Formula & Symmetry & System & Theory & Surface energy [J/m²] \\
\hline
Heusler TiCo$_2$Ge(111) surface & - & - & r2SCAN & 2.54 \\
SnNa$_2$S$_2$(100) surface & #60 & - & r²SCAN+rVV10 & 0.24 \\
HfZr4O & C2/c & (100) surface & r2SCAN & 1.90 \\
Zn3Al2Te6 & C2 & (11-1) surface & r²SCAN+rVV10 & 0.53 \\
In$_3$Se$_2$S$_2$(0001) surface & #166 & - & r2SCAN & 0.03 \\
Cs2N2Cl & C2/m & (110) surface & r²SCAN+rVV10 & 0.28 \\
Y$_6$PoO$_{12}$(21$\bar{3}$1) surface & #148 & - & r²SCAN+rVV10 & 1.35 \\
Cu8In & P-31m & (0001) surface & r2SCAN & 1.11 \\